Calculated properties

| Formula | Space group | Case | Functional | m$_e$* [mₑ] |
|---|---|---|---|---|
| AlN | F$\bar{4}$3m | at 12 gigapascals | GGA-PBEsol | 0.36 |
| HfSn$_2$S$_6$ | - | 2D form | r²SCAN | 0.65 |